* Mo (space group Im-3m), F-F pair (F off-centre on a vacant Mo site), 108-site supercell, 2.32 Å apart, on lattice sites 2.73 Å apart, sharing no host neighbours, each F beside 4 Mo: DFT (r2SCAN) relaxation volume change ΔV_rel on pairing -0.5 Å³, maximum host-atom displacement 0.11 Å, q_Bader(F) -0.76 e, d_min(F-Mo) 2.13 Å, off-center displacement of F 1.13 Å